First-principles data

Compound & Symmetry & Case & Functional & Mean distance to the closest neighbouring atom [Å] & Vertical distance between the film's topmost and bottommost nuclei [Å] & Shortest interatomic distance [Å] \\
\hline
GaInAsSb & R3m & (11$\bar{2}$0) face, 4.4 Å film & PBE & 2.562 & 3.188 & 2.441 \\